BaS2 in C2/c by r²SCAN+rVV10 → enthalpy of formation -1.7 eV per atom